HSEsol predicts that HfRh4In2Si in P4/mmm has a density of states within about 0.2 eV of the Fermi level of 0.342 states/eV per atom. r²SCAN gives PdAuCu3In in P3m1 a formation energy of -0.12 eV per atom. LDA gives TaTcIrAl in F-43m a density of states within about 0.4 eV of the Fermi level of 0.090 states/eV per atom. r²SCAN gives MgZn2O3 in P3m1 (+1.2% uniaxial strain along [11-20]) a lattice constant a of 3.248 Å, a lattice constant c of 15.43 Å, a density of 4.744 g/cm³, a mean distance to the nearest neighbour of 1.972 Å, a shortest distance from Mg to its first shell of neighbours of 1.960 Å and a longest distance from Mg to its first shell of neighbours of 1.983 Å. PET-MAD-S 1.6 (machine-learned potential) predicts that K2Au2ZrTe4 in C222 has a formation energy of -0.81 eV per atom. r²SCAN gives La2OSeF2 in R-3m (at 12 GPa) a hole mass (harmonic mean over directions) of 1.251 m_e. PET-OMAD-S (machine-learned potential) gives Ba2Se3 in P-1 a bulk modulus of 36 GPa. PBEsol gives MnFePt2Ni2 in P2 a lattice constant a of 4.417 Å, a lattice constant b of 2.660 Å, a lattice constant c of 6.343 Å, a density of 13.79 g/cm³, a mean distance to the nearest neighbour of 2.516 Å and a β of the conventional cell of 92.56 °.